formula  space group  method  remark  magnetization M [Bohr magnetons per atom]
HfRuTe (hafnium ruthenium telluride)  F-43m, #216  DFT-PBE  -  0.00
yttrium vanadate  I41/amd, #141  r²SCAN+U  -  0.00
Cs3CuO3 (cesium copper oxide)  Imm2, #44  DFT (r2SCAN)  -  0.00
ZnMnTiO4  Imma  r²SCAN+U  -  0.00
silver indium ditelluride  R-3m, #166  DFT (r2SCAN)  -  0.00
NaLiNiP2 (sodium lithium nickel phosphide)  Cmcm, #63  DFT (r2SCAN)  -  0.00
EuMnSbF  P4/nmm, #129  DFT (r2SCAN)  the magnetic order is undecided  0.00
Ca3AsI3  I4132, #214  r²SCAN+rVV10  -  0.00